DFT results

Ce-doped rutile TiO$_{2}$ (2 Ce replacing Ti in 8 formula units), one quasi-random cell, stress-free, space group P1, the ideal rutile cell's axes a ≤ b by PBEsol (remark: the same calculation in r2SCAN+rVV10 missed its lab check; the rutile cell is partly reconstructed; the cell is polar, so this may be a frozen ferroelectric's response; undoped rutile TiO2 comes out much too soft) => soft TO mode frequency for E ∥ a 56 1/cm, soft-mode frequency ω$_{s}$ in the b direction 49 1/cm, soft-mode frequency ω$_{s}$ in the c direction 196 1/cm, relative weight of the soft mode in the phonon part of the permittivity (E ∥ a) 0.11, fraction of the b-axis ionic permittivity due to the soft mode 0.22, relative contribution of the soft mode to the lattice dielectric constant along c 0.10